First-principles data

magnesium aluminate (MgAl$_{2}$O$_{4}$) [Pmn2$_{1}$]; DFT-r2SCAN; net magnetic moment μ: 0.00 Bohr magnetons per atom
Au1 Cr1 F3 [C2/m]; r2SCAN+U; net magnetic moment μ: 0.00 Bohr magnetons per atom